Simulation summary

Within HSE06 hybrid DFT, L12 Fe<sub>3</sub>Ga in Pm-3m, No. 221 (biaxial ε<sub>∥</sub> = +2%, (001) plane) is found to have a theoretical E<sub>gap</sub> of 0.0 eV. MgTi<sub>3</sub>C in Pm-3m, No. 221 was studied in DFT-LDA, where its theoretical E<sub>gap</sub> equals 0.0 eV. CdN<sub>6</sub> in C2, No. 5 (ε_[100] = +1.2%, uniaxial) was studied in DD-r²SCANH, where its theoretical E<sub>gap</sub> equals 4.8 eV. Within HSE06 hybrid DFT, ZrTaC in P2<sub>1</sub>/m, No. 11 is found to have a theoretical E<sub>gap</sub> of 0.0 eV. Mg<sub>4</sub>SiGeO<sub>8</sub> in I-4, No. 82 was studied in DFT (PBEsol), where its theoretical E<sub>gap</sub> equals 3.8 eV. Ba<sub>2</sub>SnPbO<sub>6</sub> in C2/m, No. 12 (ε_[100] = -2%, uniaxial) was studied in vdW-DF-cx, where its theoretical E<sub>gap</sub> equals 0.5 eV. Within PBEsol+DMFT, LuNiSiN in P4/nmm, No. 129 is found to have a theoretical E<sub>gap</sub> of 0.0 eV. Cd<sub>3</sub>Mg<sub>2</sub>S<sub>4</sub>Se in R3m, No. 160 was studied in HSE06 hybrid DFT, where its theoretical E<sub>gap</sub> equals 2.1 eV. Within HSE06 hybrid DFT, Ni<sub>3</sub>PtN in Pm-3m, No. 221 is found to have a theoretical E<sub>gap</sub> of 0.0 eV. Within HSE06 hybrid DFT, SrTiPt<sub>2</sub>Ga in I-4m2, No. 119 (biaxial ε<sub>∥</sub> = -0.5%, (001) plane) is found to have a theoretical E<sub>gap</sub> of 0.0 eV. ordered MgS<sub>0.2</sub>Se<sub>0.8</sub> in I4/mmm, No. 139 (biaxial ε<sub>∥</sub> = +0.75%, (001) plane) was studied in GW (G0W0 from r²SCAN), where its theoretical E<sub>gap</sub> equals 3.3 eV. ScAgO in P4/nmm, No. 129 was studied in PBEsol+SOC, where its theoretical E<sub>gap</sub> equals 0.0 eV. In2Si2O7 in C2/m was studied in HSE03, where its theoretical E<sub>gap</sub> equals 4.4 eV. Within HSE12s, Ta<sub>2</sub>W in I4/mmm, No. 139 is found to have a theoretical E<sub>gap</sub> of 0.0 eV. Ag<sub>2</sub>MgGeSe<sub>2</sub>Te<sub>2</sub> in C2, No. 5 was studied in evGW0@r²SCAN, where its theoretical E<sub>gap</sub> equals 1.0 eV. Within MVS, In<sub>2</sub>Ga<sub>2</sub>AsSbP<sub>2</sub> in Pm, No. 6 is found to have a theoretical E<sub>gap</sub> of 1.2 eV. Within optB86b-vdW, SrPdO<sub>3</sub> in C2/m, No. 12 (biaxial ε<sub>∥</sub> = -1%, (010) plane) is found to have a theoretical E<sub>gap</sub> of 1.4 eV. Hf<sub>3</sub>GeO<sub>8</sub> in I-42m, No. 121 was studied in DD-r²SCANH, where its theoretical E<sub>gap</sub> equals 7.2 eV. Within HSE06 hybrid DFT, 2H-chromium disulfide (remark: doubtful: a missing or small moment may come from starting with too little spin, or none) is found to have a theoretical E<sub>gap</sub> of 0.9 eV. Ti<sub>3</sub>RuAg<sub>4</sub> in P4/mmm, No. 123 (in the Ti<sub>3</sub>RuPd<sub>4</sub> lattice) was studied in r²SCAN+D3(BJ)-ATM, where its theoretical E<sub>gap</sub> equals 0.0 eV. Within HSE06 hybrid DFT, Cs<sub>2</sub>GeCl<sub>5</sub>Br in I4mm, No. 107 (uniaxial strain ∥ [110]: +1.6%, transverse dimensions constant) is found to have a theoretical E<sub>gap</sub> of 3.2 eV. CaBi<sub>2</sub>O<sub>6</sub> in P-31m, No. 162 was studied in HSE06 hybrid DFT, where its theoretical E<sub>gap</sub> equals 2.6 eV. Ag2Al2Se3S in C2 was studied in DFT-LDA, where its theoretical E<sub>gap</sub> equals 1.2 eV. Within HSE06 hybrid DFT, TiAu<sub>4</sub>Al in Cmmm, No. 65 is found to have a theoretical E<sub>gap</sub> of 0.0 eV.